[RPBE on r2SCAN+rVV10 geometries] shorted FeCAP made of (111)-oriented Pca21 HfO₂ and Ru(0001) electrodes, 6 cation planes thick, hcp Ru strained to fit the film, abrupt single-domain model, polarization counted from cubic fluorite, with 1 O added for each outermost cation at its top interface, polarized away from the top interface (remark: not checked against measurements; includes any change in the interface's reconstruction): relative formation energy ΔE_f (stoichiometric interface as zero, O₂ reservoir at 0 K, uncorrected) = -1.80 eV per O added